Relaxed structures from a DFT study of the reaction O-H* + O-P(NMe2)2* → (O)2P(NMe2)* + HNMe2 (later ligand exchange; following O-H* + P(NMe2)3 → O-P(NMe2)2* + HNMe2; the grafted P is bonded to one O of the surface) on amorphous SiO2 with 4.1 OH per nm²

They can include metastable forms, forms that only their symmetry keeps from distorting, and reference structures, such as a clean host or a free molecule. Many lattices were held, and may come from another functional. Learned potentials proposed many of the starting structures, and made any amorphous part.

A slab (4 C, 23 H, 2 N, 60 O, 1 P and 29 Si atoms), relaxed in r2SCAN+rVV10 with the first 34 atoms held:
119
Lattice="12.0481 0 0 -0.1842 12.0409 0 0 0 27.5" pbc="T T F"
H 6.495 8.504 6
H 1.397 2.37 6.221
H 5.891 4.253 6.189
H 11.44 11.547 6.235
O 0.269 11.591 6.618
O 0.771 2.226 6.933
O 8.161 3.645 7.092
H 10.633 4.226 7.212
Si 6.606 3.958 7.436
Si 6.571 8.685 7.449
Si 0.771 0.764 7.654
O 7.192 10.182 7.743
H 2.94 4.14 7.884
Si 9.444 3.98 8.027
O 5.941 2.668 8.148
O 7.549 7.546 8.092
O 5.076 8.57 8.086
O 2.237 0.405 8.21
O 6.488 5.182 8.481
O 9.145 0.083 8.704
O 11.695 0.874 8.784
O 9.067 5.368 8.81
O 3.884 10.753 8.875
O 9.703 2.679 8.951
Si 7.654 6.183 8.968
Si 7.948 10.878 9
Si 3.326 0.06 9.347
Si 10.2 1.178 9.301
Si 4.285 9.267 9.312
O 8.806 9.659 9.647
O 2.968 8.441 9.835
O 6.863 11.426 10.101
O 5.329 9.28 10.562
O 2.308 11.819 10.685
Si 3.009 4.297 9.33
O 2.983 5.892 9.478
O 4.469 1.169 9.663
Si 5.363 2.522 9.671
O 4.384 3.758 9.986
O 1.808 3.572 10.146
O 7.34 6.409 10.547
Si 2.834 7.026 10.588
O 6.522 2.644 10.817
O 10.367 1.098 10.898
Si 9.199 9.481 11.216
O 1.398 6.794 11.315
O 10.694 9.992 11.474
O 11.743 3.287 11.564
O 4.122 7.037 11.591
O 9.058 3.205 11.729
Si 1.311 3.31 11.669
O 9.01 7.967 11.725
Si 7.119 11.505 11.705
Si 10.458 2.372 11.901
Si 4.962 8.405 11.912
O 7.988 0.879 11.996
Si 7.634 2.45 11.986
Si 7.665 7.089 11.973
Si 2.013 0.287 12.138
O 8.182 10.369 12.102
O 1.964 1.919 12.226
O 0.334 11.797 12.354
O 6.409 7.998 12.48
O 1.735 4.567 12.637
O 5.877 11.382 12.741
Si 1.193 6.103 12.781
Si 11.459 10.556 12.779
O 3.992 9.275 12.862
O 7.946 6.09 13.215
O 0.3 9.304 13.284
O 2.765 11.636 13.269
O 10.688 1.822 13.388
O 11.744 6.078 13.423
O 7.213 2.767 13.52
O 1.983 7.162 13.744
O 10.412 11.169 13.87
Si 3.379 10.295 13.959
Si 10.355 0.646 14.447
Si 1.187 8.465 14.354
Si 5.944 11.363 14.394
O 8.765 0.8 14.75
Si 8.184 6.578 14.76
H 8.035 10.757 14.81
Si 7.495 1.837 14.851
H 3.232 3.471 14.855
Si 11.27 6.541 14.933
O 9.739 7.007 14.879
O 2.299 9.505 14.884
O 7.147 10.386 14.902
O 4.572 10.737 14.94
O 6.24 0.817 14.974
H 7.214 8.671 15.062
H 1.944 2.319 15.253
O 7.204 7.722 15.296
O 0.135 7.822 15.408
C 2.549 3.141 15.646
O 11.297 0.821 15.736
H 3.076 5.781 15.711
O 7.857 5.329 15.773
H 11.567 1.758 15.892
H 7.779 3.712 15.978
N 1.688 4.248 16.045
O 11.441 5.371 16.026
O 7.643 2.754 16.148
P 0.079 3.894 16.318
H 3.143 2.76 16.486
C 2.425 5.413 16.512
H 7.321 5.635 16.514
H 1.74 6.214 16.79
H 3.058 5.17 17.377
H 10.185 2.544 17.567
N 11.862 3.76 17.975
C 10.531 3.259 18.317
H 9.79 4.07 18.378
H 1.349 4.954 18.774
C 0.291 4.751 18.931
H 11.78 5.696 18.867
H 10.571 2.751 19.285
H 0.171 4.352 19.942

A slab (4 C, 23 H, 2 N, 60 O, 1 P and 29 Si atoms), relaxed in r2SCAN+rVV10 with the first 34 atoms held:
119
Lattice="12.0481 0 0 -0.1842 12.0409 0 0 0 27.5" pbc="T T F"
H 6.495 8.504 6
H 1.397 2.37 6.221
H 5.891 4.253 6.189
H 11.44 11.547 6.235
O 0.269 11.591 6.618
O 0.771 2.226 6.933
O 8.161 3.645 7.092
H 10.633 4.226 7.212
Si 6.606 3.958 7.436
Si 6.571 8.685 7.449
Si 0.771 0.764 7.654
O 7.192 10.182 7.743
H 2.94 4.14 7.884
Si 9.444 3.98 8.027
O 5.941 2.668 8.148
O 7.549 7.546 8.092
O 5.076 8.57 8.086
O 2.237 0.405 8.21
O 6.488 5.182 8.481
O 9.145 0.083 8.704
O 11.695 0.874 8.784
O 9.067 5.368 8.81
O 3.884 10.753 8.875
O 9.703 2.679 8.951
Si 7.654 6.183 8.968
Si 7.948 10.878 9
Si 3.326 0.06 9.347
Si 10.2 1.178 9.301
Si 4.285 9.267 9.312
O 8.806 9.659 9.647
O 2.968 8.441 9.835
O 6.863 11.426 10.101
O 5.329 9.28 10.562
O 2.308 11.819 10.685
Si 3.022 4.286 9.322
O 3.016 5.881 9.461
O 4.471 1.164 9.661
Si 5.363 2.515 9.663
O 4.389 3.749 9.995
O 1.816 3.54 10.11
O 7.337 6.407 10.541
Si 2.853 7.019 10.564
O 6.537 2.627 10.787
O 10.358 1.096 10.903
O 1.394 6.793 11.238
Si 9.176 9.49 11.224
O 11.749 3.272 11.525
O 10.647 10.046 11.517
Si 1.317 3.287 11.632
O 4.129 7.029 11.581
O 9.056 3.205 11.72
O 9.031 7.965 11.687
Si 7.093 11.512 11.712
Si 10.458 2.382 11.889
Si 4.984 8.386 11.919
O 7.985 0.878 12.019
Si 7.631 2.452 11.966
Si 7.704 7.073 11.964
Si 1.993 0.267 12.137
O 8.128 10.35 12.111
O 1.962 1.904 12.219
O 0.305 11.806 12.364
O 6.434 7.964 12.484
O 1.737 4.564 12.566
Si 1.162 6.09 12.685
O 5.838 11.432 12.741
Si 11.403 10.599 12.829
O 4.029 9.248 12.896
O 8.064 6.036 13.148
O 11.695 6.042 13.27
O 2.712 11.569 13.262
O 10.694 1.887 13.403
O 0.188 9.335 13.389
O 7.16 2.816 13.472
H 4.242 4.828 13.679
O 1.912 7.147 13.683
O 10.372 11.268 13.913
Si 3.341 10.244 13.972
H 4.42 3.159 14.267
Si 1.096 8.401 14.359
Si 5.877 11.427 14.397
Si 10.295 0.748 14.467
C 4.096 4.172 14.54
Si 8.371 6.485 14.697
O 8.718 0.924 14.791
Si 7.428 1.942 14.835
H 3.026 4.14 14.779
O 8.39 8.091 14.842
H 7.615 8.672 14.779
H 7.967 10.757 14.779
Si 11.431 6.203 14.896
O 2.254 9.424 14.876
O 7.064 10.449 14.931
O 4.506 10.784 14.948
O 6.188 0.895 14.965
O 9.855 6.023 15.147
O 0.036 7.65 15.353
P 5.644 6.123 15.53
N 4.854 4.672 15.676
O 0.205 5.078 15.726
O 7.3 5.73 15.683
O 11.225 1.057 15.758
H 11.893 4.186 15.758
H 7.431 3.88 15.972
O 7.594 2.925 16.085
H 11.152 0.497 16.533
H 4.952 2.844 16.709
C 4.684 3.89 16.892
H 3.801 8.071 16.938
H 3.372 6.347 17.011
H 6.211 8.719 17.027
N 5.449 6.717 17.129
H 3.637 3.925 17.224
C 4.062 7.103 17.393
H 7.397 7.452 17.436
C 6.364 7.768 17.564
H 5.317 4.288 17.684
H 3.915 7.184 18.475
H 6.194 7.954 18.629

A slab (4 C, 23 H, 2 N, 60 O, 1 P and 29 Si atoms), relaxed in r2SCAN+rVV10 with the first 34 atoms held:
119
Lattice="12.0481 0 0 -0.1842 12.0409 0 0 0 27.5" pbc="T T F"
H 6.495 8.504 6
H 1.397 2.37 6.221
H 5.891 4.253 6.189
H 11.44 11.547 6.236
O 0.269 11.59 6.618
O 0.771 2.226 6.933
O 8.161 3.645 7.092
H 10.634 4.226 7.212
Si 6.606 3.958 7.436
Si 6.571 8.685 7.449
Si 0.771 0.764 7.654
O 7.192 10.182 7.744
H 2.94 4.14 7.884
Si 9.444 3.98 8.027
O 5.941 2.668 8.148
O 7.549 7.546 8.092
O 5.076 8.57 8.086
O 2.237 0.405 8.21
O 6.488 5.182 8.481
O 9.145 0.083 8.704
O 11.695 0.874 8.784
O 9.067 5.368 8.81
O 3.884 10.753 8.875
O 9.703 2.679 8.951
Si 7.654 6.183 8.968
Si 7.948 10.878 9
Si 3.326 0.06 9.346
Si 10.2 1.178 9.301
Si 4.285 9.267 9.312
O 8.806 9.659 9.647
O 2.968 8.441 9.835
O 6.863 11.426 10.101
O 5.329 9.28 10.562
O 2.308 11.819 10.685
Si 3.007 4.285 9.325
O 2.977 5.88 9.469
O 4.47 1.165 9.661
Si 5.363 2.518 9.669
O 4.379 3.75 9.99
O 1.798 3.544 10.119
O 7.315 6.423 10.533
Si 2.839 7.021 10.571
O 6.526 2.627 10.808
O 10.348 1.095 10.904
Si 9.197 9.481 11.22
O 1.39 6.813 11.278
O 11.727 3.279 11.549
O 10.676 10.006 11.537
Si 1.297 3.295 11.641
O 4.13 7.02 11.57
O 9.001 7.964 11.71
Si 7.101 11.489 11.706
O 9.035 3.183 11.771
Si 10.445 2.365 11.916
Si 4.956 8.394 11.906
O 7.953 0.863 12.045
Si 7.602 2.437 12.01
Si 7.655 7.089 11.958
Si 2.009 0.268 12.147
O 8.173 10.362 12.106
O 1.942 1.905 12.216
O 0.341 11.761 12.402
O 6.401 7.991 12.494
O 1.731 4.576 12.576
Si 1.187 6.11 12.733
O 5.855 11.309 12.722
O 3.955 9.245 12.842
Si 11.411 10.574 12.862
O 7.951 6.047 13.151
O 2.773 11.617 13.274
O 10.713 1.844 13.409
O 11.734 6.079 13.358
O 0.182 9.294 13.428
O 7.113 2.772 13.516
O 1.97 7.164 13.707
O 10.366 11.25 13.928
Si 3.367 10.261 13.958
Si 1.166 8.426 14.388
Si 5.951 11.267 14.374
Si 10.312 0.731 14.518
H 2.449 3.267 14.548
H 8.037 10.462 14.562
Si 8.269 6.434 14.707
O 8.743 0.988 14.83
H 0.715 2.979 14.775
O 9.752 7.112 14.756
O 6.215 0.724 14.934
Si 7.36 1.862 14.869
Si 11.239 6.517 14.863
O 2.28 9.48 14.885
O 7.14 10.265 14.864
O 4.578 10.65 14.936
H 7.066 8.311 15.14
C 1.666 3.118 15.293
O 7.157 7.373 15.375
O 0.187 7.675 15.454
O 8.368 5.058 15.578
H 3.408 5.226 15.598
O 11.235 0.891 15.821
H 1.894 2.198 15.847
H 9.293 4.832 15.776
O 11.202 5.192 15.828
H 7.486 3.706 16.053
H 11.346 1.79 16.226
O 7.224 2.772 16.177
N 1.61 4.287 16.162
C 2.908 4.86 16.501
H 3.558 4.116 16.979
P 0.275 4.771 17.023
H 2.774 5.698 17.188
N 11.596 3.21 17.376
H 9.577 3.88 17.381
H 1.44 2.405 17.902
C 10.267 3.314 18.002
H 9.851 2.31 18.12
C 0.43 2.475 18.305
H 0.037 1.463 18.429
H 10.314 3.793 18.991
H 0.477 2.955 19.292

A slab (4 C, 23 H, 2 N, 60 O, 1 P and 29 Si atoms), relaxed in r2SCAN+rVV10 with the first 34 atoms held:
119
Lattice="12.0481 0 0 -0.1842 12.0409 0 0 0 27.5" pbc="T T F"
H 6.495 8.504 6
H 1.397 2.37 6.221
H 5.891 4.253 6.189
H 11.44 11.547 6.235
O 0.269 11.591 6.618
O 0.771 2.226 6.933
O 8.161 3.645 7.092
H 10.633 4.226 7.212
Si 6.606 3.958 7.436
Si 6.571 8.685 7.449
Si 0.771 0.764 7.654
O 7.192 10.182 7.743
H 2.94 4.14 7.884
Si 9.444 3.98 8.027
O 5.941 2.668 8.148
O 7.549 7.546 8.092
O 5.076 8.57 8.086
O 2.237 0.405 8.21
O 6.488 5.182 8.481
O 9.145 0.083 8.704
O 11.695 0.874 8.784
O 9.067 5.368 8.81
O 3.884 10.753 8.875
O 9.703 2.679 8.951
Si 7.654 6.183 8.968
Si 7.948 10.878 9
Si 3.326 0.06 9.347
Si 10.2 1.178 9.301
Si 4.285 9.267 9.312
O 8.806 9.659 9.647
O 2.968 8.441 9.835
O 6.863 11.426 10.101
O 5.329 9.28 10.562
O 2.308 11.819 10.685
Si 3.015 4.295 9.327
O 3.028 5.893 9.442
O 4.473 1.162 9.66
Si 5.364 2.515 9.668
O 4.38 3.745 9.991
O 1.803 3.604 10.157
O 7.334 6.418 10.542
Si 2.862 7.015 10.559
O 6.526 2.629 10.807
O 10.342 1.089 10.902
Si 9.195 9.478 11.218
O 1.414 6.782 11.25
O 11.724 3.266 11.547
O 10.679 10.01 11.5
O 4.141 7.021 11.571
Si 1.291 3.311 11.669
O 9.005 7.965 11.728
Si 7.104 11.491 11.704
O 9.037 3.185 11.76
Si 10.441 2.359 11.912
Si 4.961 8.397 11.908
O 7.954 0.865 12.036
Si 7.606 2.44 12.004
Si 7.661 7.083 11.976
Si 2.01 0.286 12.141
O 8.177 10.365 12.106
O 1.957 1.922 12.219
O 0.328 11.804 12.368
O 6.407 7.997 12.491
O 1.667 4.576 12.649
Si 1.163 6.129 12.715
O 5.854 11.317 12.718
O 3.959 9.248 12.842
Si 11.43 10.587 12.809
O 7.941 6.06 13.193
O 11.677 6.206 13.259
O 0.25 9.329 13.336
O 2.759 11.618 13.269
O 10.694 1.831 13.407
O 7.134 2.771 13.517
O 1.951 7.164 13.705
O 10.385 11.218 13.9
Si 3.366 10.269 13.951
Si 1.169 8.456 14.348
Si 5.942 11.286 14.37
Si 10.301 0.69 14.486
H 8.035 10.52 14.578
O 8.727 0.911 14.792
Si 8.205 6.462 14.761
Si 11.23 6.569 14.793
O 9.718 7.083 14.844
O 6.201 0.743 14.93
Si 7.382 1.844 14.857
O 2.286 9.484 14.884
O 7.14 10.297 14.865
O 4.572 10.665 14.933
H 7.103 8.444 15.084
O 7.146 7.51 15.353
O 0.131 7.767 15.396
O 8.179 5.132 15.676
O 11.493 5.241 15.67
O 11.206 0.849 15.811
H 7.488 3.711 15.989
H 11.203 1.759 16.172
O 7.33 2.753 16.168
H 8.876 5.055 16.409
P 11.31 4.078 16.774
H 2.321 5.481 17.33
H 2.376 3.05 17.364
N 9.992 4.81 17.637
H 0.795 6.342 17.55
H 10.609 6.835 17.557
H 0.878 2.152 17.692
N 0.655 4.241 17.67
C 1.445 3.049 17.947
C 1.377 5.487 17.89
H 9.227 2.897 18.079
C 10.167 6.126 18.26
C 9.372 3.86 18.572
H 9.188 6.514 18.554
H 8.389 4.239 18.866
H 1.703 3 19.01
H 1.61 5.617 18.953
H 10.803 6.066 19.153
H 9.982 3.723 19.475

A slab (4 C, 23 H, 2 N, 60 O, 1 P and 29 Si atoms), relaxed in r2SCAN+rVV10 with the first 34 atoms held:
119
Lattice="12.0481 0 0 -0.1842 12.0409 0 0 0 27.5" pbc="T T F"
H 6.495 8.504 6
H 1.397 2.37 6.221
H 5.891 4.253 6.189
H 11.44 11.547 6.235
O 0.269 11.591 6.618
O 0.771 2.226 6.933
O 8.161 3.645 7.092
H 10.633 4.226 7.212
Si 6.606 3.958 7.436
Si 6.571 8.685 7.449
Si 0.771 0.764 7.654
O 7.192 10.182 7.743
H 2.94 4.14 7.884
Si 9.444 3.98 8.027
O 5.941 2.668 8.148
O 7.549 7.546 8.092
O 5.076 8.57 8.086
O 2.237 0.405 8.21
O 6.488 5.182 8.481
O 9.145 0.083 8.704
O 11.695 0.874 8.784
O 9.067 5.368 8.81
O 3.884 10.753 8.875
O 9.703 2.679 8.951
Si 7.654 6.183 8.968
Si 7.948 10.878 9
Si 3.326 0.06 9.347
Si 10.2 1.178 9.301
Si 4.285 9.267 9.312
O 8.806 9.659 9.647
O 2.968 8.441 9.835
O 6.863 11.426 10.101
O 5.329 9.28 10.562
O 2.308 11.819 10.685
Si 3.012 4.293 9.327
O 3.014 5.891 9.445
O 4.472 1.164 9.659
Si 5.363 2.517 9.668
O 4.381 3.749 9.988
O 1.803 3.594 10.153
O 7.335 6.418 10.543
Si 2.859 7.016 10.562
O 6.526 2.632 10.805
O 10.343 1.089 10.902
Si 9.196 9.479 11.218
O 1.411 6.79 11.259
O 11.726 3.265 11.547
O 10.681 10.008 11.502
O 4.141 7.018 11.568
Si 1.293 3.307 11.667
O 9.006 7.966 11.729
Si 7.104 11.492 11.704
O 9.038 3.186 11.76
Si 10.442 2.359 11.913
Si 4.962 8.395 11.906
O 7.954 0.867 12.032
Si 7.606 2.441 12.002
Si 7.662 7.083 11.976
Si 2.011 0.283 12.142
O 8.179 10.367 12.106
O 1.958 1.918 12.219
O 0.33 11.8 12.369
O 6.407 7.996 12.49
O 1.674 4.575 12.64
Si 1.167 6.125 12.72
O 5.854 11.317 12.717
O 3.959 9.243 12.843
Si 11.432 10.582 12.811
O 7.943 6.061 13.193
O 11.684 6.188 13.278
O 0.248 9.322 13.341
O 2.76 11.612 13.268
O 10.694 1.829 13.407
O 7.131 2.771 13.514
O 1.954 7.159 13.711
O 10.388 11.216 13.901
Si 3.367 10.264 13.952
Si 1.17 8.451 14.354
Si 5.942 11.286 14.369
Si 10.297 0.688 14.483
H 8.035 10.525 14.569
O 8.721 0.905 14.781
Si 8.205 6.462 14.762
Si 11.238 6.557 14.81
O 6.196 0.743 14.929
Si 7.379 1.842 14.852
O 9.725 7.064 14.854
O 2.288 9.481 14.886
O 7.143 10.3 14.862
O 4.575 10.66 14.932
H 7.11 8.453 15.075
O 7.155 7.521 15.351
O 0.134 7.764 15.404
O 8.163 5.134 15.679
O 11.516 5.243 15.706
O 11.192 0.852 15.815
H 7.489 3.708 15.986
H 11.169 1.761 16.178
O 7.337 2.749 16.165
H 8.855 5.074 16.421
P 11.273 4.075 16.793
H 0.897 6.264 17.499
N 9.963 4.848 17.643
H 2.384 5.312 17.569
H 10.664 6.846 17.563
H 2.269 2.88 17.69
N 0.615 4.188 17.7
H 0.686 2.092 17.838
C 1.368 5.403 17.972
C 1.271 2.965 18.136
H 9.137 2.964 18.095
C 10.179 6.161 18.26
H 9.21 6.591 18.532
C 9.316 3.923 18.584
H 8.349 4.337 18.88
H 1.443 5.588 19.05
H 1.379 2.948 19.227
H 10.794 6.083 19.165
H 9.925 3.771 19.486

A slab (4 C, 23 H, 2 N, 60 O, 1 P and 29 Si atoms), relaxed in r2SCAN+rVV10 with the first 34 atoms held:
119
Lattice="12.0481 0 0 -0.1842 12.0409 0 0 0 27.5" pbc="T T F"
H 6.495 8.504 6
H 1.397 2.37 6.221
H 5.891 4.253 6.189
H 11.44 11.547 6.235
O 0.269 11.591 6.618
O 0.771 2.226 6.933
O 8.161 3.645 7.092
H 10.633 4.226 7.212
Si 6.606 3.958 7.436
Si 6.571 8.685 7.449
Si 0.771 0.764 7.654
O 7.192 10.182 7.743
H 2.94 4.14 7.884
Si 9.444 3.98 8.027
O 5.941 2.668 8.148
O 7.549 7.546 8.092
O 5.076 8.57 8.086
O 2.237 0.405 8.21
O 6.488 5.182 8.481
O 9.145 0.083 8.704
O 11.695 0.874 8.784
O 9.067 5.368 8.81
O 3.884 10.753 8.875
O 9.703 2.679 8.951
Si 7.654 6.183 8.968
Si 7.948 10.878 9
Si 3.326 0.06 9.347
Si 10.2 1.178 9.301
Si 4.285 9.267 9.312
O 8.806 9.659 9.647
O 2.968 8.441 9.835
O 6.863 11.426 10.101
O 5.329 9.28 10.562
O 2.308 11.819 10.685
Si 3.013 4.294 9.327
O 3.018 5.892 9.445
O 4.472 1.163 9.66
Si 5.363 2.516 9.668
O 4.38 3.747 9.99
O 1.803 3.598 10.155
O 7.334 6.419 10.542
Si 2.859 7.016 10.562
O 6.526 2.629 10.806
O 10.343 1.091 10.903
Si 9.196 9.48 11.218
O 1.412 6.785 11.26
O 11.726 3.269 11.55
O 10.678 10.014 11.505
O 4.14 7.02 11.57
Si 1.294 3.309 11.669
O 9.007 7.967 11.727
Si 7.103 11.491 11.704
O 9.036 3.186 11.761
Si 10.442 2.362 11.912
Si 4.962 8.396 11.907
O 7.953 0.865 12.039
Si 7.605 2.44 12.005
Si 7.663 7.085 11.974
Si 2.012 0.284 12.142
O 8.176 10.366 12.106
O 1.958 1.92 12.22
O 0.331 11.8 12.376
O 6.407 7.997 12.49
O 1.679 4.574 12.646
Si 1.169 6.124 12.724
O 5.852 11.315 12.716
O 3.957 9.246 12.841
Si 11.427 10.588 12.816
O 7.947 6.061 13.188
O 11.689 6.18 13.288
O 0.237 9.324 13.348
O 2.764 11.618 13.269
O 10.694 1.833 13.407
O 7.128 2.773 13.516
O 1.953 7.167 13.71
O 10.38 11.225 13.904
Si 3.368 10.268 13.951
Si 1.167 8.456 14.355
Si 5.943 11.283 14.367
Si 10.298 0.698 14.489
H 8.038 10.518 14.565
O 8.726 0.928 14.801
Si 8.21 6.453 14.758
Si 11.241 6.556 14.818
O 6.198 0.74 14.925
Si 7.372 1.849 14.858
O 9.727 7.061 14.858
O 2.283 9.489 14.883
O 7.145 10.298 14.861
O 4.576 10.659 14.932
H 7.114 8.44 15.082
O 7.157 7.507 15.352
O 0.137 7.765 15.408
O 8.171 5.117 15.663
O 11.514 5.247 15.725
O 11.207 0.855 15.813
H 7.461 3.71 15.992
H 11.202 1.761 16.183
O 7.298 2.754 16.171
H 8.861 5.044 16.405
P 11.296 4.088 16.826
N 9.948 4.825 17.644
H 2.327 5.466 17.595
H 0.797 6.348 17.574
H 10.578 6.846 17.559
H 2.335 3.034 17.709
N 0.615 4.258 17.759
H 0.794 2.168 17.869
C 1.318 5.505 18.025
H 9.19 2.913 18.098
C 1.34 3.065 18.17
C 10.1 6.151 18.252
H 9.11 6.549 18.492
C 9.303 3.888 18.574
H 8.305 4.26 18.821
H 1.41 5.68 19.103
H 10.694 6.104 19.173
H 1.462 3.042 19.258
H 9.879 3.78 19.503

A slab (4 C, 23 H, 2 N, 60 O, 1 P and 29 Si atoms), relaxed in r2SCAN+rVV10 with the first 34 atoms held:
119
Lattice="12.0481 0 0 -0.1842 12.0409 0 0 0 27.5" pbc="T T F"
H 6.495 8.504 6
H 1.397 2.37 6.221
H 5.891 4.253 6.189
H 11.44 11.547 6.235
O 0.269 11.591 6.618
O 0.771 2.226 6.933
O 8.161 3.645 7.092
H 10.633 4.226 7.212
Si 6.606 3.958 7.436
Si 6.571 8.685 7.449
Si 0.771 0.764 7.654
O 7.192 10.182 7.743
H 2.94 4.14 7.884
Si 9.444 3.98 8.027
O 5.941 2.668 8.148
O 7.549 7.546 8.092
O 5.076 8.57 8.086
O 2.237 0.405 8.21
O 6.488 5.182 8.481
O 9.145 0.083 8.704
O 11.695 0.874 8.784
O 9.067 5.368 8.81
O 3.884 10.753 8.875
O 9.703 2.679 8.951
Si 7.654 6.183 8.968
Si 7.948 10.878 9
Si 3.326 0.06 9.347
Si 10.2 1.178 9.301
Si 4.285 9.267 9.312
O 8.806 9.659 9.647
O 2.968 8.441 9.835
O 6.863 11.426 10.101
O 5.329 9.28 10.562
O 2.308 11.819 10.685
Si 3.011 4.299 9.332
O 2.998 5.894 9.474
O 4.471 1.165 9.662
Si 5.363 2.518 9.669
O 4.383 3.752 9.989
O 1.805 3.598 10.162
O 7.3 6.432 10.527
Si 2.846 7.025 10.586
O 6.526 2.624 10.81
O 10.349 1.095 10.901
Si 9.202 9.477 11.214
O 1.411 6.801 11.313
O 10.686 10.002 11.5
O 11.727 3.287 11.553
O 4.136 7.034 11.586
Si 1.296 3.321 11.678
O 9.002 7.96 11.702
Si 7.11 11.49 11.706
O 9.04 3.188 11.759
Si 10.449 2.368 11.907
Si 4.966 8.404 11.916
O 7.963 0.863 12.043
Si 7.611 2.438 12.004
Si 7.66 7.082 11.951
Si 2.016 0.292 12.141
O 8.181 10.359 12.105
O 1.955 1.926 12.221
O 0.338 11.799 12.374
O 6.409 7.982 12.515
O 1.688 4.579 12.661
O 5.871 11.314 12.73
Si 1.184 6.13 12.782
Si 11.433 10.587 12.81
O 3.98 9.261 12.861
O 7.964 6.003 13.111
O 0.25 9.328 13.344
O 2.781 11.638 13.263
O 10.708 1.83 13.392
O 11.723 6.151 13.399
O 7.14 2.773 13.518
O 1.971 7.186 13.751
O 10.37 11.227 13.88
Si 3.383 10.296 13.959
Si 1.183 8.485 14.375
Si 5.971 11.27 14.384
Si 10.317 0.701 14.479
H 8.021 10.366 14.504
O 9.69 7.268 14.643
Si 8.35 6.335 14.659
O 8.763 0.97 14.838
O 6.243 0.728 14.944
Si 7.389 1.858 14.864
Si 11.183 6.691 14.857
O 2.292 9.529 14.889
O 7.136 10.246 14.872
O 4.584 10.685 14.946
H 6.793 7.888 15.074
O 8.718 4.959 15.444
O 7.149 7.07 15.447
O 0.139 7.832 15.436
O 11.284 0.82 15.769
O 11.118 5.472 15.927
H 7.489 3.715 16.03
H 11.323 1.718 16.125
P 10.079 4.233 16.143
O 7.257 2.784 16.17
H 10.384 9.863 16.196
H 8.453 8.604 16.662
H 9.215 10.92 17.033
C 9.836 10.01 17.129
N 9.067 8.817 17.441
N 9.762 4.335 17.753
H 9.588 6.445 17.831
H 9.779 2.238 17.895
H 10.57 10.194 17.918
C 9.337 5.558 18.419
C 9.498 3.108 18.493
H 8.253 5.546 18.588
C 8.251 8.991 18.632
H 7.602 9.883 18.592
H 8.433 3.015 18.735
H 7.615 8.114 18.776
H 10.079 3.101 19.421
H 9.837 5.642 19.389
H 8.899 9.09 19.508

A slab (4 C, 23 H, 2 N, 60 O, 1 P and 29 Si atoms), relaxed in r2SCAN+rVV10 with the first 34 atoms held:
119
Lattice="12.0481 0 0 -0.1842 12.0409 0 0 0 27.5" pbc="T T F"
H 6.495 8.504 6
H 1.397 2.37 6.221
H 5.891 4.253 6.189
H 11.44 11.547 6.235
O 0.269 11.591 6.618
O 0.771 2.226 6.933
O 8.161 3.645 7.092
H 10.633 4.226 7.212
Si 6.606 3.958 7.436
Si 6.571 8.685 7.449
Si 0.771 0.764 7.654
O 7.192 10.182 7.743
H 2.94 4.14 7.884
Si 9.444 3.98 8.027
O 5.941 2.668 8.148
O 7.549 7.546 8.092
O 5.076 8.57 8.086
O 2.237 0.405 8.21
O 6.488 5.182 8.481
O 9.145 0.083 8.704
O 11.695 0.874 8.784
O 9.067 5.368 8.81
O 3.884 10.753 8.875
O 9.703 2.679 8.951
Si 7.654 6.183 8.968
Si 7.948 10.878 9
Si 3.326 0.06 9.347
Si 10.2 1.178 9.301
Si 4.285 9.267 9.312
O 8.806 9.659 9.647
O 2.968 8.441 9.835
O 6.863 11.426 10.101
O 5.329 9.28 10.562
O 2.308 11.819 10.685
Si 3.011 4.294 9.331
O 3.001 5.89 9.463
O 4.47 1.165 9.66
Si 5.365 2.516 9.67
O 4.383 3.75 9.989
O 1.804 3.591 10.159
O 7.302 6.43 10.528
Si 2.851 7.02 10.575
O 6.523 2.622 10.815
O 10.346 1.092 10.902
Si 9.207 9.482 11.215
O 1.412 6.793 11.294
O 10.687 10.008 11.518
O 11.728 3.274 11.559
O 4.141 7.024 11.576
Si 1.296 3.309 11.675
O 9.006 7.963 11.694
Si 7.107 11.484 11.706
O 9.035 3.179 11.765
Si 10.444 2.361 11.916
Si 7.658 7.096 11.946
Si 4.962 8.402 11.911
Si 7.604 2.434 12.018
Si 2.016 0.283 12.145
O 7.951 0.858 12.054
O 8.186 10.362 12.105
O 1.959 1.918 12.223
O 0.34 11.79 12.39
O 6.407 7.992 12.504
O 1.699 4.572 12.651
O 5.862 11.279 12.715
Si 1.184 6.121 12.76
O 3.958 9.246 12.848
Si 11.427 10.586 12.836
O 7.959 6.036 13.122
O 2.781 11.627 13.266
O 10.699 1.824 13.403
O 11.722 6.144 13.365
O 0.234 9.319 13.372
O 7.128 2.773 13.525
O 1.973 7.174 13.732
O 10.375 11.234 13.913
H 5.531 5.057 13.974
Si 3.379 10.278 13.956
Si 1.182 8.463 14.377
Si 5.966 11.258 14.368
Si 10.302 0.71 14.504
H 4.469 3.729 14.457
H 8.031 10.397 14.539
O 9.721 7.298 14.646
C 4.811 4.732 14.726
H 3.946 5.41 14.71
Si 8.36 6.396 14.66
Si 11.191 6.653 14.837
O 6.225 0.724 14.894
O 8.748 0.973 14.862
Si 7.377 1.867 14.889
O 2.294 9.505 14.89
O 7.137 10.241 14.87
O 4.586 10.661 14.938
H 7.04 8.122 15.253
O 8.693 5.014 15.418
O 7.179 7.179 15.442
O 0.164 7.772 15.442
O 11.249 0.844 15.807
O 11.106 5.41 15.873
N 5.454 4.688 16.044
H 6.613 3.581 16.116
H 11.185 1.715 16.224
O 7.263 2.775 16.188
P 9.955 4.266 16.174
H 5.842 5.608 16.238
H 4.183 3.282 16.926
C 4.51 4.311 17.096
H 3.622 4.957 17.118
H 9.795 6.641 17.687
N 9.691 4.546 17.787
H 9.451 2.489 18.107
H 5.007 4.353 18.067
C 9.345 5.86 18.302
H 8.257 6.012 18.322
C 9.23 3.435 18.605
H 8.145 3.475 18.763
H 9.731 5.97 19.32
H 9.735 3.454 19.576
